According to DFT (LDA), Ni₃Y₂PCl [No. 160] (remark: doubtful: it includes the strain energy of another functional's geometry) has a heat of formation of -0.7 eV per atom.
According to DFT-PBE, ScSi₂TaO₈ [No. 119] (remark: doubtful: it includes the strain energy of another functional's geometry) has a heat of formation of -2.9 eV per atom.
At the MACE-MPA-0+D3(BJ) (machine-learned potential) level, ZrHfSr₂O₆ [No. 12] shows a heat of formation of -3.6 eV per atom.
At the DFT-PBE level, Ru₇Nb₅WTi [No. 38] shows a heat of formation of -0.2 eV per atom.